Within HSE03, a (110)-oriented surface of Zr₈N₂O₃ [C2/m, #12] (5.5 Å slab) is found to have a theoretical band gap of 0.00 eV.